First-principles data

A sheet of Al2SeS was studied in LDA, where its ionization potential equals 6.23 eV.